{"compound": "SnSiGe₂", "space_group": "I-42d", "system": "(1 1 0) surface, 4.2 Å film with H-terminated surfaces", "method": "DFT-LDA", "EA [eV]": 2.75}
{"compound": "WSeTe", "space_group": "P6₃mc", "system": "free-standing 2D crystal, 2-layer stack", "method": "HSE06@PBE", "remark": "doubtful", "EA [eV]": 4.15}
{"compound": "SnGeSe₂", "system": "free-standing 2D crystal", "method": "GGA-PBE", "remark": "doubtful", "EA [eV]": 3.72}
{"compound": "Pb₃ICl₅", "system": "free-standing 2D crystal", "method": "HSEsol", "remark": "doubtful", "EA [eV]": 3.88}
{"compound": "Th₂CeO₆", "space_group": "Immm", "system": "(0 0 1) surface, film thickness 17.5 Å", "method": "r²SCAN", "EA [eV]": 2.66}
{"compound": "Rh₂O₃", "space_group": "R-3c", "system": "(0001) surface, film thickness 9.4 Å", "method": "revPBE", "EA [eV]": 4.36}
{"compound": "beta-Ge₃N₄", "system": "(0001) surface, film thickness 7.7 Å", "method": "GGA-PBEsol", "EA [eV]": 5.14}
{"compound": "InGaSb₂", "space_group": "P3m1", "system": "(11-20) surface, film thickness 9.1 Å", "method": "r²SCAN+rVV10", "EA [eV]": 3.88}
{"compound": "Ge₄STeSe₂", "system": "free-standing 2D crystal", "method": "DFT-LDA", "remark": "doubtful", "EA [eV]": 3.51}
{"compound": "Pt₃SSe₅", "space_group": "P31m", "system": "free-standing 2D crystal, number of layers: 1", "method": "PBE+D3(BJ)", "remark": "doubtful", "EA [eV]": 4.40}
{"compound": "TlF-I", "system": "free-standing 2D crystal, 2-layer stack", "method": "DFT-LDA", "EA [eV]": 2.83}
{"compound": "polar orthorhombic HfO₂", "space_group": "Pca2₁", "system": "(1 0 0) surface, film thickness 10.4 Å", "method": "r²SCAN", "remark": "doubtful: a label or description may not fit the structure that was computed", "EA [eV]": 2.86, "measured": "HfO2 (phase not stated): electron affinity = 2.7 eV"}
{"compound": "AlN", "space_group": "Fm-3m", "system": "(0 0 1) surface, film thickness 10.1 Å", "method": "GGA-PBEsol", "EA [eV]": 1.44, "measured": "AlN (phase not stated): electron affinity = 1.9 eV (clean surface, approximate)"}
{"compound": "InTe", "space_group": "P-6m2", "system": "sheet, 2 layers", "method": "DFT-LDA", "remark": "doubtful", "EA [eV]": 4.09}
{"compound": "Ga₃NAs₂", "space_group": "P3m1", "system": "(11-20) surface, film thickness 5.6 Å", "method": "GGA-PBE", "EA [eV]": 4.25}
{"compound": "Ga₃AlP₂As₂", "space_group": "R3m", "system": "(11-20) surface, film thickness 9.8 Å", "method": "DFT-LDA", "EA [eV]": 4.52}
{"compound": "In₂Ga₂AlSb₅", "space_group": "R3m", "system": "(11-20) surface, film thickness 4.5 Å", "method": "GGA-PBEsol", "EA [eV]": 3.83}
{"compound": "HgZnTe₂", "space_group": "R3m", "system": "(11-20) surface, film thickness 6.7 Å", "method": "GGA-PBEsol", "EA [eV]": 4.00}
{"compound": "In₂GaAs₃", "space_group": "P3m1", "system": "(11-20) surface, film thickness 6.3 Å", "method": "HSEsol", "EA [eV]": 4.53}
{"compound": "Bi₂Sb₂SeTe₅", "system": "free-standing 2D crystal", "method": "DFT-LDA", "EA [eV]": 4.65}
{"compound": "Sb₄TeS₅", "system": "free-standing 2D crystal", "method": "PBEsol+D3(BJ)", "remark": "doubtful", "EA [eV]": 4.23}
{"compound": "GaP", "system": "(1 1 0) surface, film thickness 9.7 Å", "method": "HSE06@PBE", "EA [eV]": 4.11, "measured": "electron affinity = 3.45 eV (single crystal, (110) face, cleaved surface, approximate preliminary value, photoemission)"}
{"compound": "CdBeSeTe", "space_group": "P3m1", "system": "(11-20) surface, film thickness 10.4 Å", "method": "GGA-PBE", "EA [eV]": 3.86}
{"compound": "ScAlN2", "space_group": "P4/mmm", "system": "(110) surface, 4.3 Å film", "method": "GGA-PBEsol", "EA [eV]": 2.47}